First-principles data

* Co2Si5 (P4/mmm): PBE net moment 0.1 μB/atom
* Mo2 Nb1 O10 V1 (P4mm), +3.6% shear, axes [001] and [100]: PBE density of states within about 0.4 eV of the Fermi level 0.250 states/eV per atom, spin polarisation near the Fermi level -10.09 %, largest spin moment on one atom 0.543 μB, energy relative to the unstrained cell 1.205 meV/atom, shear stress 0.716 GPa